- Nb2WCN2 in P3m1, N-site P (next to 6 Nb), 1 in 8: DFT (PBE) DOS near E_F (about ±0.4 eV) 0.167 states/eV per atom
- Pt2SiGe in Pmc21, (010) surface, 18.3 Å film: DFT (PBE) DOS near E_F (about ±0.2 eV) 0.412 states/eV per atom